Computed values

According to PBEsol, Si: silicon with 2 Cu and 1 H added, and 1 Si removed, in charge state +1, structure 48c543 has a relative energy (starting structure = 0) of -1.11 eV.